Calculated properties

With DFT-HSE06, we obtain for LaO₂ in P1̄ (remark: doubtful: the cell isn't fully relaxed) an electronic density of states near the Fermi level (within about 0.4 eV) of 0.250 states/eV per atom.
Calculations on ilmenite LiNbO₃ with PBEsol+DMFT yield a largest paramagnetic-state d-shell local moment at long times of 0.051 μ_B and a largest equal-time local magnetic moment of any d shell of 1.366 μ_B.